Simulation summary

Si in LAU-type silica with 0 Ge was studied in r2SCAN-D4, where its binding of H2O equals 35.6 kJ/mol, its binding of CH3CN equals 57.1 kJ/mol and its largest sphere that passes equals 3.3 Å.